Simulation summary

## CsB3S5 (space group P1)
hybrid DFT (HSE06) results
theoretical band gap: 3.53 eV

## NiPtCu6 (space group P4/nmm)
DFT (PBEsol) results
formation energy: -0.06 eV/atom